According to PBEsol, harmonic, tetragonal CsCuZnS₂ (No. 119) (element: Cu) has a lowest optical phonon at Γ (negative if imaginary) by PBEsol of 58 cm⁻¹, a highest phonon at Γ without the LO shift by PBEsol of 292 cm⁻¹, a lowest phonon among the waves that double the cell (negative if imaginary) by PBEsol of 39 cm⁻¹, a most imaginary phonon (negative, or 0 if there is none) by PBEsol of 0 cm⁻¹, a top of the phonon spectrum by PBEsol of 293 cm⁻¹ and a mean phonon frequency by PBEsol of 148 cm⁻¹. At the PBEsol level, trigonal TiNb₈C₈ (No. 162) shows a volume of 11.5 Å³ per atom.